First-principles data

Formula & Space group & System & Theory & Remark & Result \\
\hline
orthorhombic CdZnO2 & Pmm2 & neutral O_i defect, +1% biaxial epitaxial strain on (100) (ordered-phase indexing), 32-atom simulation cell & DFT-PBE & - & largest displacement of a host atom 0.833 Å \\
MgGaN & P4/nmm & (100) surface, 6.3 Å film & DFT-PBEsol & - & vacuum work function 3.70 eV \\
monoclinic MoCrSi2 & P2_1 & (001)-oriented surface, 9.4 Å slab & r²SCAN+rVV10 & doubtful: it includes the strain energy of another functional's geometry & surface energy 2.57 J m-2 \\
α-Ga2O3 & R-3c & (0001)-oriented surface, 11.2 Å slab & DFT-PBE & - & ionization potential 6.96 eV \\